First-principles data

the reaction Ru(dmbd)(CO)3(g) + 6 HCOOH(g) → Ru(s) + 15 CO(g) + 11 H2(g), dmbd: 2,3-dimethylbutadiene | ωB97M(2) with measured sublimation enthalpies (remark: the same calculation in ωB97M-V missed its lab check) | heat of reaction at 298 K (ΔH): 11.82 eV
reaction Rh(acac)(CO)2(g) + 5/2 H2(g) → Rh(s) + 4 CO(g) + 3 CH4(g), acac: acetylacetonate | ωB97M(2) with measured sublimation enthalpies (remark: the same calculation in ωB97M-V missed its lab check) | heat of reaction at 298 K (ΔH): -0.10 eV
reaction MoOCl4(g) + 2 SiH(CH3)3(g) → Mo(s) + 2 SiCl2(g) + CO(g) + 5/2 H2(g) + 5 CH3(g) | ωB97M-V with measured sublimation enthalpies (remark: this method missed its lab check) | heat of reaction at 298 K (ΔH): 11.34 eV